{"compound": "K2NiF4-type calcium orthogermanate", "method": "LC-ωPBE", "calculated band gap [eV]": 10.68}
{"compound": "tetragonal Y2Pd5Si2", "space_group": "P4/mmm", "method": "SevenNet-l3i5 (machine-learned potential)", "C44 [GPa]": 45.06, "ν_VRH": 0.364, "speed of sound (longitudinal, polycrystalline) [km/s]": 4.746, "vt (polycrystal) [km/s]": 2.195, "Debye temperature derived from elastic moduli [K]": 282.8}
{"compound": "CoPt3Ni2Si3", "space_group": "Imm2", "system": "+0.5% uniaxial strain along [001]", "method": "HISS", "D(E) averaged from about 0.2 eV below to about 0.2 eV above EF [states/eV per atom]": 0.361}
{"compound": "tetragonal Ta2NbC3", "space_group": "I4/mmm", "method": "DFT (r2SCAN)", "volume [Å3/atom]": 11.2}
{"compound": "RbYIn2I6", "space_group": "R3", "method": "DD-r2SCANH", "calculated minimum direct band gap [eV]": 4.149}
{"compound": "rhombohedral Pb2CdSnSe4", "space_group": "R3m", "method": "r2SCANh", "calculated band gap [eV]": 0.86}
{"compound": "hexagonal ordered La3In0.5Ga0.5", "space_group": "P-6m2", "method": "hybrid DFT (HSE06)", "calculated band gap [eV]": 0.00}
{"compound": "tetragonal SrAuSn2Ge", "space_group": "I4mm", "method": "PET-OMAD-S (machine-learned potential)", "volume [Å3/atom]": 25.0}
{"compound": "C6H14AgN4O12", "space_group": "P-1", "system": "+2% biaxial strain in the (001) plane, other dimensions held", "method": "DFT (r2SCAN)", "remark": "doubtful: the average over energy may be far from the value at the Fermi level itself, and can even change the other way", "D(E) averaged from about 0.4 eV below to about 0.4 eV above EF [states/eV per atom]": 0.086}
{"compound": "monoclinic Ca3Cu3Ga6Sn2Si", "space_group": "C2", "method": "DFT (r2SCAN)", "D(E) averaged from about 0.4 eV below to about 0.4 eV above EF [states/eV per atom]": 0.229}
{"compound": "Cs2NbI6", "space_group": "Fm-3m", "method": "DFT (PBEsol)", "volume [Å3/atom]": 40.6}
{"compound": "monoclinic CuAg3Cd2Ge2S4Se4", "space_group": "C2", "method": "hybrid DFT (HSE06)", "calculated band gap [eV]": 1.18}